Calculated properties

formula, case, functional, remark, result
Mo(110) clean surface, "reaction N2H4 → NHNH2* + H* (dissociative adsorption), 1.12 nm² cell", transition-state theory on RPBE//r2SCAN+rVV10, r2SCAN+rVV10 missed its lab check on barriers, "lg(k/s⁻¹), adsorbed state → TS, at 100 °C 5.6; lg(k/s⁻¹), adsorbed state → TS, at 200 °C 7.1; lg(k/s⁻¹), adsorbed state → TS, at 300 °C 8.1; lg(k/s⁻¹), adsorbed state → TS, at 400 °C 8.8"
gas-phase abstraction Al(CH3CH(CH3)O)(CH3)2 + CH3 → Al(CH3C(CH3)O)(CH3)2 + CH4, -, ωB97X-D3(BJ), -, q_Hirshfeld(Al) in product 1 0.62 e; C–H internuclear separation for the new bond in the second-listed product 1.10 angstrom; Mayer bond order of the second product's new carbon–hydrogen bond 1.00; Hirshfeld partial charge q(C) in the second product -0.17 e
amorphous InGaZnO4 with a low mass density of 5.24 g cm⁻³, "O atom (of a hydroxyl; neighbours Ga at 1.88 Å (which has 4 O), In at 2.15 Å (5 O); H at 0.966 Å; 0.97 Å from the defect) at interstitial H (charge +1; as a hydroxyl; nearest metals Ga at 2.4 Å, In at 2.6 Å, Zn at 3.2 Å, Zn at 3.4 Å and Ga at 3.8 Å)", LAK on r2SCAN geometries, "such values missed their lab check; a learned potential made the glass; the structure isn't a minimum in HSE06; the sign means little, as η is near 1", ¹⁷O quadrupolar coupling constant C_Q -7.32 MHz; quadrupolar asymmetry 0.97
transfer of Mo2Cl10 from the crystal to the gas phase, "molecular crystal, space group C2/m, 3 formula units per primitive cell", rev-vdW-DF2, this method missed its lab check on differences between like compounds; the crystal's electronic state is unsure; this functional's sublimation energies depend on the pseudopotentials, sublimation energy at 0 K without ZPE 140.7 kJ/mol; enthalpy of sublimation at 298 K 135.9 kJ/mol; energy required to separate the crystal into isolated molecules frozen at their crystal geometry 143.3 kJ/mol; intramolecular energy change on going from the crystal conformation to the relaxed gas-phase conformation -2.6 kJ/mol
a-GaZnO (Ga:Zn = 1:1), "Zn atom (neighbours O at 2.00, 2.13, 2.14 and 2.24 Å; nearest metal Zn at 2.81 Å; 1.55 Å from the defect) with the most spin in its sphere at an O vacancy (charge +1; the missing O was bonded to 1 Ga and 3 Zn; nearest metals Zn at 1.6 Å, Zn at 1.7 Å, Zn at 2.4 Å, Ga at 3.1 Å and Ga at 3.3 Å)", HSE06 on r2SCAN geometries, a learned potential made the glass; this form is never the stable one in HSE06, local s spin magnetization inside the PAW sphere 0.079 electrons; p spin population ρp inside the atom's PAW sphere 0.056 electrons; on-site d spin population (PAW sphere) 0.006 electrons
clean Pt(111) surface, "HfCl4 adsorbed on a full inhibitor layer of aniline (bound by aniline → aniline*; 1.8 per nm²), 1.67 nm² cell", r2SCAN+rVV10, it binds more strongly between the inhibitors, smallest separation between an Hf atom of the molecule and an N atom of an inhibitor 2.37 angstrom; z-position of the precursor Hf relative to the top heavy atom of the undisturbed layer 2.1 angstrom; Q_Bader(adsorbate) -0.10 e
amorphous Ga2O3, "Ga atom (neighbours O at 1.82, 1.87, 1.87 and 1.89 Å; nearest metal Ga at 2.82 Å; 2.04 Å from the defect) at an O vacancy (charge +1; the missing O was bonded to 3 Ga; nearest metals Ga at 1.9 Å, Ga at 2.0 Å, Ga at 2.2 Å, Ga at 3.1 Å and Ga at 3.3 Å)", LAK on r2SCAN geometries, a learned potential made the glass; this form is never the stable one in HSE06, local s spin magnetization inside the PAW sphere 0.006 electrons; p spin population ρp inside the atom's PAW sphere 0.004 electrons; on-site d spin population (PAW sphere) 0.006 electrons
sublimation 2 Al(tmeda)H3(s) → Al2C12H38N4(g), "chain structure, space group P21/c, 4 formula units per primitive cell", rev-vdW-DF2, "this method missed its lab check on differences between like compounds; probably too high, as the crystal has no thermal expansion or disorder", "ΔS_subl (T = 298 K, P = 1 bar) 276 J/(mol K)"